crystal	system	method	remark	net s spin on the atom (in its PAW sphere) [electrons]	net p spin on the atom (in its PAW sphere) [electrons]	net d spin on the atom (in its PAW sphere) [electrons]
In-Ga-Zn oxide (amorphous, 1:1:2 metal atomic ratio)	Ga atom (neighbours O at 1.77, 1.82 and 1.92 Å; nearest metal In at 2.65 Å; 3.15 Å from the defect) with the most spin in its sphere at an O vacancy holding one H (charge 0; as H on metal; the missing O was bonded to 1 In and 2 Zn; nearest metals Zn at 1.7 Å, Zn at 2.0 Å, In at 2.3 Å, Zn at 3.0 Å and Zn at 3.1 Å)	r2SCAN	a learned potential made the glass; this form is never the stable one in HSE06	0.063	0.098	0.015